Calculated properties

Sr3Ag2In9 (C2/m), neutral H interstitial, 28-atom cell; LDA; density of states within about 0.4 eV of the Fermi energy: 0.307 states/eV per atom
TaWMo4P6 (P1), neutral Mo vacancy (site 4 of 4), 36-atom cell; HSE12s; density of states within about 0.4 eV of the Fermi energy: 0.337 states/eV per atom
monoclinic Ag-Cu-Ni compound Ag4CuNi4 (C2/m, #12); r²SCAN; density of states within about 0.4 eV of the Fermi energy: 0.683 states/eV per atom; spin polarization near the Fermi level: -55.22 %; maximum atom-resolved spin moment: 0.665 μB; mixing enthalpy with respect to C2/m Ag4Cu5 and C2/m Ag4Ni5: 12.90 meV atom⁻¹
tetragonal Ti-Nb-Mo-Co compound Ti5NbMo4Co2 (I4/mmm, #139); r²SCAN; density of states within about 0.4 eV of the Fermi energy: 0.909 states/eV per atom; spin polarization near the Fermi level: 4.04 %; maximum atom-resolved spin moment: 1.277 μB; mixing enthalpy with respect to P4/mmm Ti3Mo2Co and P4/mmm Nb3Mo2Co: -39.48 meV atom⁻¹
triclinic La-Cu-Sn compound La8CuSn2 (P-1, #2); HSE03; density of states within about 0.4 eV of the Fermi energy: 0.908 states/eV per atom
cubic Nb-W compound Nb3W5 (Im-3m, #229), W_Nb×, 32-atom simulation cell; optB88-vdW; density of states within about 0.4 eV of the Fermi energy: 0.504 states/eV per atom
orthorhombic barium tin germanide Ba5SnGe2 (Fmmm, #69), Ca_Ba (14-fold site), 1 of 20 replaced; BEEF-vdW; density of states within about 0.4 eV of the Fermi energy: 0.551 states/eV per atom
hexagonal calcium iridium oxide Ca5Ir3O12 (P-62m, #189), Ga_Ca (6-fold site), 1 of 10 replaced; PBEsol; density of states within about 0.4 eV of the Fermi energy: 0.531 states/eV per atom